Computed values

wurtzite GaN [P63mc], Ge on Ga's site next to a vacancy of Ga, charge 0, spin 1, about C1 symmetry, nucleus: Ga with 4 N at 1.93 to 1.96 Å, 3.33 Å from the atom with the most spin by PBEsol on HSE06 geometries => C_Q(⁶⁹Ga) 10.8 MHz, ∫(ρ↑ − ρ↓) dV over the atom's Voronoi cell -0.001 electrons